We ran PBE on TaNbSe5 (Amm2) (at 1 GPa) and found that its DOS within ~0.2 eV of E_F is 0.585 states/eV per atom.